DFT results

With DFT (PBE), we obtain for YLuAsBi (space group R3m) a density of states within about 0.2 eV of the Fermi level of 0.181 states/eV per atom and a mean Fermi velocity of 6.594 10⁵ m/s.
Calculations on the (110) surface plane of cubic niobium monocarbide (t_film = 12.6 Å) with DFT (PBE) yield a density of states within about 0.2 eV of the Fermi level of 0.439 states/eV per atom.
Calculations on the (100) surface of costibite CoSbS (space group Pmn21) (7.2 Å film) with r2SCAN meta-GGA yield a density of states within about 0.2 eV of the Fermi level of 0.603 states/eV per atom.
Calculations on HfTaTe4 (space group P2/m) with rev-vdW-DF2 (remark: doubtful) yield a density of states within about 0.2 eV of the Fermi level of 0.536 states/eV per atom.